Computed values

Crystal	Space group	Theory	Result
K2 Po1 S2 Ti1	Cmcm	r2SCAN+SOC	r2SCAN gap with SOC 0.51 eV
ZnPt(CN)4	P42/mcm	r2SCAN shifted to the HSE06 gap+SOC	n(0) 1.70; optical permittivity ε<sub>opt</sub> 2.89; refractive index at a wavelength of 589 nm 1.73; Δn (long-wavelength limit) 0.138; 589 nm birefringence 0.147; Abbe number (ν<sub>d</sub>) 30